Calculated properties

We ran DFT-r2SCAN on SrLaIn in P6<sub>3</sub>/mmc, No. 194 and found that its mass per unit volume is 5.44 g/cm³, its E<sub>hull</sub> (compound itself excluded from the hull) is -25 meV/atom, its cohesive energy (E<sub>coh</sub>) is 3.21 eV atom⁻¹ and its total density of states (TDOS) at E<sub>F</sub> is 0.12 per eV per atom.
When Pb<sub>4</sub>GeTeS<sub>4</sub> in R-3m, No. 166 is calculated with r²SCAN+rVV10, the total magnetic moment per atom is 0.0 Bohr magnetons per atom.
We ran r²SCAN, from the Fermi surface on FeCo5Ge3 in P63/mcm and found that its mean plasma frequency is 2.36 eV.
When GaAlN<sub>2</sub> in P3m1, No. 156 is calculated with RPA on RPBE's orbitals, for r²SCAN's lowest face, the surface energy γ (RPA) is 2.18 J/m2.
We ran r²SCAN+rVV10 on CdBe<sub>4</sub>Te<sub>5</sub>(1110) in I-4m2, No. 119 and found that its χ (semilocal DFT) is 3.16 eV and its semilocal ionization energy is 5.11 eV.
When inverse perovskite Sc<sub>3</sub>AlC(210) is calculated with DFT-PBEsol, the work function Φ is 3.3 eV.
When the (2-10) surface of Ca35RuN12Te18 in P1 is calculated with r²SCAN+rVV10, the surface energy per unit area is 0.7 J/m2.
We ran HSE06 with spin-orbit coupling on Ag<sub>2</sub>HgSiSe<sub>4</sub> in I-42m, No. 121 and found that its theoretical electronic band gap is 0.9 eV.
When CaPr2Te4 in I-42d is calculated with DFT-HSE06 (remark: 4f levels left out), the theoretical smallest direct gap is 1.73 eV and the theoretical band gap with SOC is 1.43 eV.
When BaPb<sub>2</sub>(SO<sub>4</sub>)<sub>3</sub>(010) in P1, No. 1 is calculated with DFT-r2SCAN (remark: perhaps lowered by a distortion), the surface energy per unit area is 0.4 J/m2.
We ran rev-vdW-DF2 on BiSbTe<sub>3</sub> in R3m, No. 160 and found that its heat of formation is -0.2 eV atom⁻¹.
When TaNb<sub>4</sub>Se<sub>2</sub>S<sub>2</sub> in C2/m, No. 12 is calculated with r²SCAN+rVV10, the volume per atom is 18 A^3/atom.